At the DFT (PBEsol) level, polar o-Hf0.5Zr0.5O2 with 12.5% of the cations replaced by Ce ((001)-oriented film at -2% epitaxial strain, biaxial, one Hf14Zr14Ce4O64 special quasirandom structure, uniform switching through the t-phase) (remark: the same calculation in r2SCAN+rVV10 missed its lab check; real films switch at far lower fields) shows an intrinsic coercive field from max. dE/dP along the path, forward switching of 9.4 MV/cm and a homogeneous-switching coercive field from the path's steepest slope, backward of 8.4 MV/cm.